DFT results

crystal & symmetry & theory & density [g/cm³] & energy above competing phases [meV/atom] & cohesive energy [eV/atom] & states at Fermi level [per eV per atom] \\
\hline
intermetallic Zr6MnBi2 & P-62m, hexagonal & r2SCAN & 8.30 & -25 & 5.00 & 0.55 \\
cobalt titanium sulfide Co3TiS5 & C2/m, monoclinic & r2SCAN+rVV10 & 4.81 & 73 & 4.71 & 0.27 \\